Computed values

We ran WC on tetragonal Br2ClIK4 [#139] (remark: doubtful: it includes the strain energy of another functional's geometry) and found that its ΔE_mix vs. Im-3m K4Br3Cl and Im-3m K4I3Cl is 11.02 meV/atom.